Compound, Symmetry, Theory, Compression modulus [GPa], expt.
Ba3Sr7Ga4, C2/m, r2SCAN meta-GGA, 18, -
Y8InS4, I4/m, r2SCAN+rVV10, 71, -
Ga₂AgBaGe, Imm2, r2SCAN meta-GGA, 56, -
BaLaPd8B2, P6/mmm, r2SCAN meta-GGA, 125, -
BaFe₂P₂O₈, P1, r2SCAN+U, 75, -
SnCaO₃, Imma, r2SCAN meta-GGA, 168, SnCaO3 (Pnma): bulk modulus = 163 GPa
MgSr₆Ba₁₂, R3̄, r2SCAN meta-GGA, 9, -
AgPt₄Ca, F4̄3m, r2SCAN meta-GGA, 165, -
Nb₃S, I4̄2m, r2SCAN meta-GGA, 198, -
NdCuW2O8, P-1, r2SCAN meta-GGA, 91, -
MnPd2Zn, I4/mmm, r2SCAN meta-GGA, 151, -
Ag₅Mg₇La, Imm2, r2SCAN meta-GGA, 60, -
GeSbP, Pm, r2SCAN+rVV10, 37, -
RhCrP, Pnma, r2SCAN meta-GGA, 181, -
Bi₆MgO₁₆S₂, C2, r2SCAN meta-GGA, 49, -
YCu8In3, R3m, r2SCAN meta-GGA, 116, -